Computed values

| formula | space group | case | theory | E_form [eV atom⁻¹] |
|---|---|---|---|---|
| CrGeO3 | Pmma | moments aligned ferromagnetically | rVV10 | -1.63 |